Computed values

## amorphous InZnO_x (In/Zn = 1/5), In atom (bonded to 4 O at 1.98 to 2.14 Å), defect-free, quenched sample 5
HSE06 on r2SCAN geometries results
remark: such values missed their lab check, which had only other elements; a learned potential made the glass; the sign means little, as η is near 1
¹¹⁵In quadrupole coupling C_Q (eQV_zz/h): -312 MHz

## Si2N2O in Cmc21, Mn on Si's site, charge +1, spin 1, about C1 symmetry, nucleus: Mn with 1 O at 1.68 Å and 3 N at 1.75 to 1.76 Å, part of the defect and with the most spin
HSE06 results
remark: transition-metal guests' couplings missed their lab check; the orbital term is left out, and may be large
principal value of A(⁵⁵Mn) with the smallest absolute value: -40.1 MHz
⁵⁵Mn principal HFCC A$_{ii}$ (intermediate in magnitude): -78.6 MHz
⁵⁵Mn hyperfine matrix eigenvalue with the largest absolute value: -141 MHz
⁵⁵Mn A$_{iso}$ (core-polarisation contribution): -235 MHz